Simulation summary

- C15 HfV2 in Fd-3m: r²SCAN electronic density of states near the Fermi level (within about 0.4 eV) 2.155 states/eV per atom
- ordered Zr0.5Ti0.5Si (010) in Pmn2_1, No. 31, 13.5 Å film: PBE surface energy σ 2.4 J m⁻²